Computed values

DFT-HSE06 run on monoclinic HfO2 (P21/c), interstitial Fe, net spin 3 μB at charge +3 and 4 μB at charge +2 (remark: a lower electronic state was found; such values missed their lab check) finished: emission FWHM at 0 K for electron capture in charge state +3 = 0.66 eV
HISS run on 4H-SiC, nearest-neighbor V_{C}–P_{Si} pair, kk configuration on the C and Si sublattices, M = 0 μ_B (q = +1) and 1 μ_B (q = 0), metastable structure at q = +1 (remark: such values missed their lab check) finished: emission FWHM at 0 K for hole capture in charge state 0 = 0.38 eV
DFT-r2SCAN run on c-Si, nearest-neighbor Feᵢ–Ge_{Si} pair, N↑ − N↓ equivalent to 3 μB at q = +1 and 2 μB at q = 0 (remark: the pair isn't bound at some charges; such values missed their lab check) finished: emission FWHM at 0 K for electron capture in charge state +1 = 0.10 eV
DFT-r2SCAN run on wurtzite AlN, Fe_{Al}, N↑ − N↓ equivalent to 4 μB at q = +1 and 5 μB at q = 0 (remark: such values missed their lab check) finished: emission FWHM at 0 K for electron capture in charge state +1 = 0.55 eV
DFT-HSE06 run on zinc-blende CdTe (F4̄3m), Ta_{Cd}, N↑ − N↓ equivalent to 0 μB at q = +3 and 1 μB at q = +2 (remark: such values missed their lab check) finished: emission FWHM at 0 K for electron capture in charge state +3 = 0.15 eV
DFT-r2SCAN run on BN (F4̄3m), V_{N}, N↑ − N↓ equivalent to 1 μB at q = 0 and 0 μB at q = -1 (remark: a lower electronic state was found; such values missed their lab check) finished: emission FWHM at 0 K for hole capture in charge state -1 = 0.86 eV
HISS run on ordered Hf₀.₅Zr₀.₅O₂ (Pc), Cr_{Hf}, N↑ − N↓ equivalent to 2 μB at q = 0 and 3 μB at q = -1 (remark: such values missed their lab check) finished: emission FWHM at 0 K for electron capture in charge state 0 = 0.66 eV
DD-r2SCAN run on monoclinic ZrO₂ (P2₁/c), Zrᵢ, N↑ − N↓ equivalent to 0 μB at q = +2 and 1 μB at q = +1 (remark: a lower electronic state was found; such values missed their lab check) finished: emission FWHM at 0 K for electron capture in charge state +2 = 0.46 eV